Computed values

GGA-PBE predicts that cristobalite-type BAsO4 (space group I-4) (+1% uniaxial strain along [110]) has a unit-cell parameter a of 4.612 angstrom, a lattice parameter c of 6.844 angstrom, a ρ of 3.417 g cm⁻³, a ⟨dNN⟩ of 1.522 angstrom, a shortest bond length from O to its first coordination sphere of 1.482 angstrom and a first-shell O bond distance (max.) of 1.482 angstrom. Experimentally, unstrained BAsO4 (tetragonal, I-4) has a = 4.467, c = 6.79 Å and a density of 3.64 g/cm³ (298 K).
SevenNet-0 (machine-learned potential) gives orthorhombic IrNi₂Au (space group Pmmm) a mean atomic volume of 13.4 Å³/atom.